Calculated properties

crystal  symmetry  system  method  remark  substitution energy E_sub [eV]
Ge5 La1  Immm, #71  tin replacing germanium (10-fold site), sublattice concentration 1/20  r2SCAN+SOC  doubtful: it includes the strain energy of another functional's geometry  -0.1
CdHg3ZnSe5  Imm2  Bi substituting for Se (site 4 of 5), 1 in 15  TM  doubtful: it includes the strain energy of another functional's geometry  2.0
As3 In5 S3  Pm, #6  cadmium replacing indium (next to 4 As), sublattice concentration 1/15  SevenNet-0 (machine-learned potential)  -  0.1
K3PdH5  P4/mbm  Ag substituting for K (10-fold site), 1 in 12  DFT (PBEsol)  -  1.3